Computed values

## NbS2, two-dimensional (2D) nanosheet, lattice fixed to that of NbSe2
r2SCAN meta-GGA results
vacuum work function: 6.3 eV

## Ga5As2Sb3 (R3m), -3% uniaxial strain along [0001]
r2SCAN+D3(BJ) results
calculated band gap: 0.0 eV

## TiO2 (P6222)
DFT (PBEsol) results
remark: doubtful: it includes the strain energy of another functional's geometry
relative energy E_rel (reference: P3121 structure): -0.06 meV/atom

## SnSi3O8 (P1)
DFT (PBEsol) results
atomic volume: 19 Å³ per atom

## KLaAl2As2 (Pm)
DFT (PBEsol) results
calculated direct gap E_g,dir: 0.230 eV

## Ti2Sn2S7Se (P3m1), under uniaxial strain of +1.6% in the [1-100] direction, other dimensions fixed
PBE+D3(BJ) results
remark: doubtful: the cells may differ in a second way, such as a distortion that only some of them made, so their differences needn't come from the stated change
average nearest-neighbor distance: 2.505 Å
distance from titanium to the closest atom in its first coordination shell: 2.413 Å
distance from titanium to the furthest atom in its first coordination sphere: 2.603 Å

## Si2P2O (Cmc21), under biaxial strain of -2% in the (001) plane
DFT (PBE) results
CBM effective mass: 0.44 m₀

## AuO2 (Fd-3m)
r2SCAN+rVV10 results
remark: doubtful: it includes the strain energy of another functional's geometry
formation enthalpy: 0.3 eV/atom

## Li5HfNAs2 (P4/mmm)
MACE-MPA-0 (machine-learned potential) results
remark: without LO-TO splitting
highest optical phonon frequency at Γ: 569 cm-1

## Al2SbAs (F-43m)
HSE06@PBE results
calculated direct gap E_g,dir: 1.113 eV

## AuSn2 (Fm-3m)
DFT (PBEsol) results
remark: doubtful
average Fermi velocity: 9.537 10⁵ m/s

## MoSSe (P-6m2), uniaxial [11-20] strain of -1%
GFN1-xTB (tight binding) results
remark: doubtful
directionally averaged hole effective mass (harmonic mean): 1.478 m₀